Computed values

## hexagonal lanthanum oxide, vacancy-hydrogen pair (V_O–H_i), charge -3, spin 1, on the O site with 4 La at a mean 2.39 Å, about C3v symmetry, nucleus: La with 1 H at 2.29 Å and 6 O at 2.39 to 3.01 Å, with the most spin, mean of 3 alike
PBEsol on HSE06 geometries results
remark: hardly checked against measurements for such a metal; not fully relaxed; the orbital term is left out, and may be large; the isotropic part lacks core polarization
isotropic ¹³⁹La hyperfine coupling a: 44.2 MHz
axial ¹³⁹La hyperfine coupling b (A∥ = a + 2b): -5.13 MHz